DFT results

Within PET-OMAD-S (machine-learned potential), In₈AuAg₃ (space group Pm-3m) is found to have an E_form of -0.1 eV/atom.
SnGe₅ (space group P3m1) (P = 6 GPa) was studied in SevenNet-l3i5 (machine-learned potential), where its cell volume per atom equals 23 Å3/atom.
LaCdAsO (space group P4/nmm) was studied in PBEsol, where its average electron effective mass equals 0.24 m_0.
Br₂ICl (space group C2/m) (-3% (001) biaxial strain) was studied in rVV10 (remark: doubtful: it relaxed to a cell whose proportions differ from the given one's by over 8%), where its cell volume per atom equals 32 Å3/atom.
In₃BP₄ (space group Pmm2) was studied in r2SCAN, where its cell volume per atom equals 22 Å3/atom.
Ba2TiOS3 (space group Immm) was studied in r²SCAN+D3(BJ), where its cell volume per atom equals 22 Å3/atom.
CaMg2VO4 (space group Cmmm) was studied in r²SCAN+SOC (remark: not the ground state), where its magnetic moment per atom equals 0.4 μ_B/atom.
Within HSE06, GaAu₂BaGe (space group I-4m2) (-0.75% (110) biaxial strain) is found to have a lowest Γ-point phonon frequency excluding acoustic modes (imaginary reported as negative) of 54.76 cm⁻¹.
Sn₃ZrS₇Se (space group P3m1) was studied in r²SCAN+rVV10, where its cell volume per atom equals 23 Å3/atom.
Within HISS, Al5P3BiSb (space group R3m) is found to have a calculated band gap of 0.4 eV.
Cu2GaBTe2Se2 (space group C2) was studied in LDA, where its E_form equals -0.1 eV/atom.
Cu₄K₄SeS₃ (space group Imm2) (ε_biax = +2.4% in the (010) plane, all other strains zero) was studied in r2SCAN, where its energy relative to the unstrained structure equals 11.40 meV/atom and its average in-plane normal stress (+ tensile, − compressive) equals 3.240 GPa.
Within PET-OMat-S (machine-learned potential), ZnHg₂Mg₂Se₅ (space group R3m) is found to have a bulk elastic modulus of 45 GPa.
Within PBEsol, Sn₄CuIr (space group P4/mmm) (remark: without LO-TO splitting) is found to have an ω_max(Γ) of 180 cm⁻¹.
AgZn2AlSe2S2 (space group Fmm2) was studied in r2SCAN, where its directionally averaged hole effective mass (harmonic mean) equals 0.931 m_0, its Γ-point frequency of the computational cell's topmost phonon branch equals 418.7 cm⁻¹ and its excess enthalpy over a mechanical mixture of I-42m AgZn₂AlSe₄ and I-42m AgZn₂AlS₄ equals 7.535 meV/atom.
AuSrSi (space group P6₃/mmc) was studied in MACE-MPA-0 (machine-learned potential), where its bulk elastic modulus equals 54 GPa.